Simulation summary

sapphire (aluminum oxide), O vacancy (V(O)), q = 0 | r2SCAN meta-GGA (remark: such values missed their lab check, which had only other elements) | initial-state Al 2p binding-energy shift from the perfect crystal (mean over 2 atoms 1.8 Å from the defect's centre): 0.03 eV | initial-state Al 2p binding-energy shift from the perfect crystal (mean over 2 atoms 2.0 Å from the defect's centre): 0.01 eV | initial-state Al 2p binding-energy shift from the perfect crystal (mean over 2 atoms 4.2 Å from the defect's centre): 0.07 eV
wurtzite aluminum nitride [P63mc], Ta substitutional on Al (Ta(Al)), q = +2 | r2SCAN meta-GGA (remark: such values missed their lab check, which had only other elements) | initial-state Al 2p binding-energy shift from the perfect crystal (mean over 3 atoms 3.1 Å from the defect's centre): 1.15 eV | initial-state Al 2p binding-energy shift from the perfect crystal (mean over 5 atoms 3.2 Å from the defect's centre, the lower in value of 2 sorts there): 1.10 eV | initial-state Al 2p binding-energy shift from the perfect crystal (mean over 2 atoms 3.2 Å from the defect's centre, the higher in value of 2 sorts there): 1.15 eV